hexagonal SnFe3Ge2 (P6/mmm)
functional: r2SCAN+SOC
electronic DOS in a window of about ±0.2 eV centered on the Fermi energy: 0.536 states/eV per atom
largest local spin magnetic moment μ_spin: 2.371 μB
maximum on-site orbital magnetic moment (absolute value): 0.055 μB

hexagonal YNiP (P63/mmc)
functional: PBEsol
electronic DOS in a window of about ±0.2 eV centered on the Fermi energy: 0.491 states/eV per atom